Within WC, orthorhombic Zr₂ScRu₃P₃ (space group No. 38) (remark: doubtful: it includes the strain energy of another functional's geometry) is found to have an E_mix (ref. ScRuP and ZrRuP, both P6̄2m) of 6.642 meV/atom.
orthorhombic ZrSc₂Ru₃P₃ (space group No. 38) was studied in LDA (remark: doubtful: the cell and its end members may not have kept one structure), where its E_mix (ref. ScRuP and ZrRuP, both P6̄2m) equals 5.257 meV/atom.